Simulation summary

Y3AgZn2 (P-3m1); DFT-LDA; ΔH_f -0.36 eV/atom
NiPtTiZn (I-4m2, tetragonal); DFT-LDA (remark: doubtful: it includes the strain energy of another functional's geometry); ΔH_f -0.65 eV/atom
Sc4PtAg3 (P4/mmm); HSE; ΔH_f -0.57 eV/atom
Nb4VMo (P-3m1); HSE; ΔH_f 0.00 eV/atom